First-principles data

hexagonal AlN [P6_3mc] (wurtzite structure, under a constant hydrostatic pressure of 4 GPa, in tension along [2-1-10], other stresses relaxed, stress and strain counted from the hydrostatic state) was studied in GGA-PBEsol (remark: not checked against measurements), where its tensile σ_ideal (first true-stress peak) equals 29.0 GPa and its ε_eng at peak tensile stress equals 14.2 %. Within r²SCAN, cubic Si [Fd-3m] (in tension along [211], other stresses relaxed) (remark: this method missed its lab check) is found to have a tensile σ_ideal (first true-stress peak) of 22.1 GPa and a σ_ideal/E of 0.127. Within GGA-PBEsol, the Σ3 (112)[1-10] symmetric tilt grain boundary in bcc Mo (pulled along its normal at 0 K with the lateral lattice held, 20-site bicrystal 2.7 Å across at its narrowest with boundaries 13 Å apart, 450 eV cutoff) (remark: not checked against measurements; usually a few % past an instability) is found to have a theoretical strength σth (maximum normal stress in tension) of 42.7 GPa.